Computed values

MnPt2Ni9 [P-3m1], (0001) surface, 6.2 Å film by DFT-r2SCAN => workfunction 4.91 eV
CaRhCu4 [F-43m], zinc atom occupying a copper lattice site (Zn_Cu), substitution level 1/16 by DFT-HSE06 => electronic DOS in a window of about ±0.4 eV centered on the Fermi energy 0.331 states/eV per atom
SrTaIr [P4/nmm], neutral tantalum monovacancy (V_Ta), 24-atom cell, chemical potentials of the pure elements by OFR2 (remark: doubtful: it includes the strain energy of another functional's geometry) => ΔEf 2.59 eV
Ca3Mg2Al [P4/mmm] by mTASK => electronic DOS in a window of about ±0.2 eV centered on the Fermi energy 0.511 states/eV per atom
V2IrRh5 [Amm2] by r²SCAN+rVV10 (remark: doubtful: it includes the strain energy of another functional's geometry) => heat of formation -0.45 eV atom⁻¹
Zr2NbBi(110) surface [P4/mmm], film 12.9 angstroms in thickness by DFT-PBEsol => theoretical energy band gap 0.00 eV
SnGe2(100) surface [Imma], film thickness: 8.4 Å, termination: H by HSEsol => theoretical energy band gap 1.24 eV
ZrSnS2Te2 [P-3m1], neutral tellurium monovacancy (V_Te), 24-site supercell by N12 => electronic DOS in a window of about ±0.4 eV centered on the Fermi energy 0.463 states/eV per atom
hexagonal diplatinum silicide, germanium atom occupying a silicon lattice site (Ge_Si) (site 1 of 2), 16.7% Ge substitution by DFT (LDA) => electronic DOS in a window of about ±0.4 eV centered on the Fermi energy 0.230 states/eV per atom
Rb2PtTe2(100) surface [Immm], film 10.0 angstroms in thickness by DFT-HSE06 (remark: doubtful) => workfunction 3.32 eV
SrPd3P [C2/m] by r²SCAN+SOC => electronic DOS in a window of about ±0.4 eV centered on the Fermi energy 0.403 states/eV per atom
ZnIn2TiO6 [R3], Se substituting for O (3-fold site), 1 in 24 by HSE12 => theoretical largest gap near EF 3.408 eV, theoretical electronic gap between occupied and empty levels 3.408 eV
Y2CuGa(110) surface [Fm-3m], film 9.9 angstroms in thickness by DFT (LDA) (remark: doubtful) => electronic DOS in a window of about ±0.2 eV centered on the Fermi energy 0.875 states/eV per atom
Pd3CuZn [Cmcm] by DFT-HSE06 (remark: doubtful: it includes the strain energy of another functional's geometry) => heat of formation -0.45 eV atom⁻¹
WP2 (tungsten diphosphide) [Cmc21], zirconium atom occupying a tungsten lattice site (Zr_W), substitution level 1/12 by r²SCAN+SOC (remark: doubtful: it includes the strain energy of another functional's geometry) => substitution energy -1.26 eV
Na2BeGeSe4 [I-4] by vdW-DF3-opt2 => cell volume per atom 23.8 A^3/atom
Ni6In2C [P4/mmm], neutral nickel monovacancy (V_Ni) (12-fold site), 36-atom cell, chemical potentials of the pure elements by DFT-PBEsol => ΔEf 0.77 eV
LuPtAs [P63/mmc], Ni substituting for Pt, 1 in 12 by DFT-r2SCAN => electronic DOS in a window of about ±0.4 eV centered on the Fermi energy 0.247 states/eV per atom
cubic magnesium peroxide, boron atom occupying an oxygen lattice site (B_O), substitution level 1/32 by DFT-PBEsol => cell spin magnetic moment 1 μ_B, highest spin magnetic moment among all atomic sites 0.121 μ_B
Cs2ZnSi [Cmcm] by DFT-PBEsol (remark: doubtful) => effective mass of electrons 0.40 m_e
SrAl2Ge2O8 [P-3] by DFT-r2SCAN => theoretical smallest direct gap 4.681 eV
Nb6PtAl [Pm-3], tin atom occupying an aluminum lattice site (Sn_Al), substitution level 1/4 by r²SCAN+SOC => electronic DOS in a window of about ±0.4 eV centered on the Fermi energy 1.094 states/eV per atom
ZnIn2S2Se2 [P1], phosphorus atom occupying a sulfur lattice site (P_S) (site 2 of 2), substitution level 1/10 by SevenNet-0 (machine-learned potential) => substitution energy 1.28 eV
NbSn3S8 [C2/m], free-standing 2D crystal, 1L nanosheet by rVV10 => electronic DOS in a window of about ±0.2 eV centered on the Fermi energy 0.193 states/eV per atom
CsLi2BiBr6(11-20) surface [R-3], film 6.9 angstroms in thickness by DFT-HSE06 => γ_surf 0.10 J m⁻²
CaScAu4(101) surface [P4/mmm], film 13.3 angstroms in thickness by DFT-r2SCAN => workfunction 4.23 eV
Ta3Ru [Pm-3n] by DFT-PBEsol => electronic DOS in a window of about ±0.4 eV centered on the Fermi energy 0.622 states/eV per atom
BaCa2Zn2Ga2 [R-3m] by r²SCAN+SOC (remark: doubtful: it includes the strain energy of another functional's geometry) => heat of formation -0.41 eV atom⁻¹
ZnMn3O7 [R-3] by DFT-r2SCAN (remark: not the ground state) => highest spin magnetic moment among all atomic sites 2.635 μ_B
W3Rh5 [Amm2], neutral rhodium on the tungsten site (Rh_W) (site 3 of 3), supercell size: 32 atoms, chemical potential limit: Rh-rich by DFT-PBEsol => ΔEf -0.51 eV
Sn3Ge2S2Se8 [P-3m1], bismuth atom occupying a sulfur lattice site (Bi_S), substitution level 1/6 by HSE06+D3(BJ) (remark: doubtful: it relaxed to a cell whose proportions differ from the given one's by over 8%) => substitution energy 2.51 eV
CuNb2O6 [P-1], (100) surface, 3.6 Å film by DFT-PBEsol (remark: not the ground state) => E_vac − E_CBM 5.65 eV